- monoclinic Mn$_2$TeSe$_2$O$_8$ in C2/c: PBE+U largest atomic spin magnetic moment 4.620 μB
- orthorhombic RuIrNiCu in Pmm2, uniaxial strain ε = -1% along [100]: DFT (PBE) (remark: doubtful) avg. transverse strain ε$_T$ 0.281 %
- NiO in R-3m, +1.8% shear strain between [11-20] and [1-100]: DFT (PBE) nearest-neighbor distance averaged over all atoms 2.085 Å, shortest Ni–neighbor distance in the first coordination shell 2.085 Å, distance from nickel to the furthest atom in its first coordination sphere 2.107 Å
- Ag2H6O10SSe in P1: r2SCAN meta-GGA (remark: doubtful) hole effective mass m$_h$* harmonically averaged over directions 4.213 mₑ